DFT results

Cs2Ge2Te5 [P2_13] was studied in HSE06, where its computed band gap equals 1.48 eV.

ordered Cd0.5Zn0.5Se [P-4m2] was studied in HSE06, where its energy of formation equals -0.80 eV per atom.

Within r2SCANh, Pb2TiO4 [P4_2/mbc] is found to have an energy of formation of -2.16 eV per atom.

BeSiP2 [I-42d] was studied in r2SCAN, where its density equals 2.46 g/cm³, its energy above competing phases equals -153 meV/atom and its cohesive energy equals 4.26 eV/atom.

Within r2SCAN, K2SnTe3 [Cmcm] is found to have a density of 3.88 g/cm³, an energy above competing phases of 125 meV/atom, a cohesive energy of 2.67 eV/atom and a states at Fermi level of 0.19 per eV per atom.

Within r2SCAN, PdAl3O6H2 [P-3m1] is found to have a bulk modulus of 209 GPa.

Within r2SCAN, YTaIr2Sb2 [I-42d] is found to have a volume of 21.4 Å³ per atom.

Fe2Co3NiGaSi [R3m] was studied in r2SCAN, where its bulk modulus equals 193 GPa.